Simulation summary

## amorphous InGaZnO4 (cooled at 3 K/ps), O atom (bonded to 1 In, 1 Ga and 1 Zn; 2.86 Å from the defect) at an O vacancy holding one H (charge +1; as H on metal; the missing O was bonded to 2 Ga and 1 Zn; nearest metals Ga at 1.7 Å, Zn at 1.8 Å, Ga at 2.1 Å, Zn at 3.6 Å and In at 3.6 Å)
LAK on r2SCAN geometries results
remark: such values missed their lab check; a learned potential made the glass; includes a lasting rearrangement of the glass
¹⁷O quadrupolar coupling constant C_Q: 4.81 MHz